Calculated properties

NbPb2ScO6 (Amm2, orthorhombic), +2% biaxial strain in (001), no Poisson relaxation; MACE-MPA-0 (machine-learned potential); strain energy: 9.314 meV atom⁻¹; average in-plane normal stress (+ tensile, − compressive): 4.876 GPa
ZrP2S6 (Fdd2), -2.4% biaxial strain in the (100) plane; PET-MAD-S 1.6 (machine-learned potential); strain energy: 3.908 meV atom⁻¹; average in-plane normal stress (+ tensile, − compressive): -0.934 GPa
ordered CoGe0.25Si0.75 (R3, rhombohedral), +1.5% biaxial strain in (0001), no Poisson relaxation; GFN1-xTB (tight binding); strain energy: 6.573 meV atom⁻¹; average in-plane normal stress (+ tensile, − compressive): 5.750 GPa
HfTiSr2O6 (Amm2, orthorhombic), ε_biax = -1% in the (001) plane; PBE; strain energy: 2.791 meV atom⁻¹; average in-plane normal stress (+ tensile, − compressive): -3.161 GPa
PbTe (P63/mmc), -4.5% biaxial strain in the (0001) plane; LDA; strain energy: 23.59 meV atom⁻¹; average in-plane normal stress (+ tensile, − compressive): -2.626 GPa
CuSeO4 (Cmcm, orthorhombic), -0.75% axial strain in the [100] direction; SevenNet-0 (machine-learned potential); strain energy: 0.220 meV atom⁻¹; uniaxial tensile stress (negative in compression): -0.742 GPa
In2Ga3N5 (R3m), -1.2% biaxial strain in the (0001) plane; GFN1-xTB (tight binding); strain energy: 2.208 meV atom⁻¹; average in-plane normal stress (+ tensile, − compressive): -2.085 GPa
WMoO6, sheet, -0.8% biaxial strain in its plane; PET-MAD-S 1.6 (machine-learned potential); strain energy: 1.403 meV atom⁻¹; mean normal membrane stress (tension positive): -1.634 N/m
SnCu2Ag (Pmm2, orthorhombic), -2.25% axial strain in the [001] direction; PET-OMat-S (machine-learned potential); strain energy: 0.965 meV atom⁻¹; uniaxial tensile stress (negative in compression): -0.874 GPa
SiGe (P63mc), +4.5% shear strain between [11-20] and [1-100]; PBE; strain energy: 7.702 meV atom⁻¹; stress in shear: 2.429 GPa
In2Zn3S6 (P3m1, trigonal), +1.5% axial strain in the [1-100] direction; PET-OMat-S+D3(BJ) (machine-learned potential); strain energy: 1.119 meV atom⁻¹; uniaxial tensile stress (negative in compression): 1.108 GPa
Mg3HgS2Se2 (P3m1, trigonal), -3% biaxial strain in (11-20), no Poisson relaxation; TPSS; strain energy: 16.93 meV atom⁻¹; average in-plane normal stress (+ tensile, − compressive): -3.665 GPa
tetradymite-type Sb2SeTe2, ε_biax = -0.8% in the (0001) plane; r2SCAN+D3(BJ); strain energy: 1.123 meV atom⁻¹; average in-plane normal stress (+ tensile, − compressive): -0.701 GPa
AlGa2N3 (P3m1, trigonal), ε_biax = -1.5% in the (0001) plane; MACE-MPA-0 (machine-learned potential); strain energy: 6.596 meV atom⁻¹; average in-plane normal stress (+ tensile, − compressive): -6.383 GPa
NbYBa2O6 (Fm-3m, cubic), +0.75% axial strain in the [111] direction; PBE; strain energy: 0.401 meV atom⁻¹; uniaxial tensile stress (negative in compression): 1.224 GPa
ordered W0.5Mo0.5N (R3, rhombohedral), ε_biax = +2.4% in the (11-20) plane; PBEsol (remark: doubtful); strain energy: 26.73 meV atom⁻¹
Sc2TiBiO6 (R3), +0.8% biaxial strain in the (11-20) plane; MACE-MPA-0 (machine-learned potential); strain energy: 0.925 meV atom⁻¹; average in-plane normal stress (+ tensile, − compressive): 1.449 GPa
ordered GaAs0.8Sb0.2 (Cm, monoclinic), +4.5% [010] uniaxial strain, lateral dimensions fixed; PBEsol; strain energy: 17.28 meV atom⁻¹; uniaxial tensile stress (negative in compression): 4.911 GPa
Mg4GeSiO8 (P3m1), -0.8% uniaxial strain along [0001]; rigid-ion Morse (force field); strain energy: 0.608 meV atom⁻¹; uniaxial tensile stress (negative in compression): -2.193 GPa
MnGeO3 (R3c, rhombohedral), ε_biax = -1.2% in the (0001) plane; rigid-ion Morse (force field) (remark: doubtful); strain energy: 4.149 meV atom⁻¹; average in-plane normal stress (+ tensile, − compressive): -5.617 GPa
CuNi3 (I4/mmm, tetragonal), +3% axial strain in the [110] direction; MEAM (force field); strain energy: 5.946 meV atom⁻¹; uniaxial tensile stress (negative in compression): 5.389 GPa
ZnMgSSe (P3m1, trigonal), ε_biax = +1% in the (0001) plane; r2SCAN; strain energy: 1.455 meV atom⁻¹; average in-plane normal stress (+ tensile, − compressive): 1.074 GPa
Hg3Cd2ZnS3Te3 (Cm, monoclinic), ε_biax = +1% in the (001) plane; PBEsol; strain energy: 1.583 meV atom⁻¹; average in-plane normal stress (+ tensile, − compressive): 0.866 GPa
MnCuSb (I-4m2, tetragonal), +1% axial strain in the [001] direction; PET-OMat-S (machine-learned potential); strain energy: 0.278 meV atom⁻¹; uniaxial tensile stress (negative in compression): 0.459 GPa
Li2HfMoO6 (R3), -1.6% biaxial strain in the (0001) plane; PET-OMat-S (machine-learned potential); strain energy: 5.733 meV atom⁻¹; average in-plane normal stress (+ tensile, − compressive): -5.020 GPa
Hg6S2Se3Te (P3m1), +2% biaxial strain in the (0001) plane, other dimensions held; LDA; strain energy: 8.488 meV atom⁻¹; average in-plane normal stress (+ tensile, − compressive): 2.351 GPa
ZrHfS2Se2, two-dimensional crystal, +1% equibiaxial in-plane strain; PBE; strain energy: 2.079 meV atom⁻¹; mean normal membrane stress (tension positive): 0.824 N/m
HfZrO4 (Pmmn), +1.6% uniaxial strain along [001]; PBE; strain energy: 1.929 meV atom⁻¹; uniaxial tensile stress (negative in compression): 3.700 GPa
AlGaIn2N4 (Cm, monoclinic), ε_biax = +0.8% in the (001) plane; GFN1-xTB (tight binding); strain energy: 0.828 meV atom⁻¹; average in-plane normal stress (+ tensile, − compressive): 1.096 GPa
β-Ge3N4, +0.75% axial strain in the [1-100] direction; PET-OMAD-S (machine-learned potential); strain energy: 0.429 meV atom⁻¹; uniaxial tensile stress (negative in compression): 1.536 GPa
CdCl2 (R-3m), +2% biaxial strain in the (0001) plane, other dimensions held; PBE+D3(BJ); strain energy: 3.465 meV atom⁻¹; average in-plane normal stress (+ tensile, − compressive): 1.395 GPa
ZnSiN2 (R3m), +3% biaxial strain in the (10-10) plane, other dimensions held; PBEsol; strain energy: 22.74 meV atom⁻¹; average in-plane normal stress (+ tensile, − compressive): 11.32 GPa